Task: estimate the mBEEF result for As2Cu6La in P4/mmm, tetragonal.
Answer: density of states within about 0.2 eV of the Fermi level 0.329 states/eV per atom

Q: What does LDA give for Pd7Tl in Fm-3m, cubic (lattice parameters set to Pd7Al values)?
A: The density of states within about 0.2 eV of the Fermi level is 1.265 states/eV per atom.

Task: estimate the HSEsol result for Al5RhTa in P4/mmm, tetragonal (lattice parameters set to ZrRhAl5 values).
Answer: density of states within about 0.2 eV of the Fermi level 0.340 states/eV per atom

Task: estimate the mBEEF result for Au2Sb3 in P63/mmc (on the lattice of Au2Bi3).
Answer: density of states within about 0.2 eV of the Fermi level 0.508 states/eV per atom

Q: What does rMGGAC give for Fe2Sn in P-3m1, trigonal?
A: The density of states within about 0.2 eV of the Fermi level is 0.438 states/eV per atom, the mean Fermi velocity is 5.708 10⁵ m/s, the spin polarisation near the Fermi level is -39.66 % and the largest spin moment on one atom is 2.779 μB.

Task: estimate the MS0 result for AuC2GeMo4 in P-6m2, hexagonal (-1.6% uniaxial strain parallel to [11-20]).
Answer: density of states within about 0.2 eV of the Fermi level 0.543 states/eV per atom

Task: estimate the vdW-DF-C09 result for Ga4Pd2Sc in R-3m, rhombohedral (+1% uniaxial strain parallel to [11-20]).
Answer: density of states within about 0.2 eV of the Fermi level 0.358 states/eV per atom

Task: estimate the r2SCAN result for CCr2GeLaSi in P4mm, tetragonal.
Answer: density of states within about 0.2 eV of the Fermi level 0.425 states/eV per atom, spin polarisation near the Fermi level 3.45 %, shear modulus (Hill average) 95.75 GPa, Young's modulus (Hill average) 231.4 GPa, elastic constant C11 265.9 GPa and elastic constant C12 99.66 GPa